First-principles data

triclinic C8H8Fe2N8O4S2 (space group P-1) (at 0.5 GPa) was studied in rVV10 (remark: doubtful: the cell isn't fully relaxed; without LO-TO splitting), where its maximum zone-center phonon frequency (no LO-TO splitting) equals 3141 cm-1. Within HSE03, tetragonal TiZnPb2 (space group P4/mmm) (remark: without LO-TO splitting) is found to have a maximum zone-center phonon frequency (no LO-TO splitting) of 167 cm-1.